With PBEsol, we obtain for TaMoW$_2$ in Fm-3m (lattice parameters set to TaNbW$_2$ values) an electron-phonon coupling constant λ of 0.274 and an electronic mean free path at T = 300 K of 17.83 nm.
Calculations on GaP$_2$ in Pa-3 with r2SCAN yield an electron-phonon coupling constant λ of 0.479 and an electronic mean free path at T = 300 K of 6.782 nm.
Calculations on Ti$_6$GaSi in Pm-3 with r2SCAN (remark: doubtful) yield an electron-phonon coupling constant λ of 1.121 and an electronic mean free path at T = 300 K of 0.939 nm.
Calculations on Au with r2SCAN yield an electron-phonon coupling constant λ of 0.210 and an electronic mean free path at T = 300 K of 30.73 nm. Measurements on it find an electron–phonon coupling constant of 0.13 (femtosecond pump-probe reflectivity).